First-principles data

Compound  Space group  Functional  Calculated band gap [eV]
RhBe  Pm-3m, #221  r²SCAN  0.00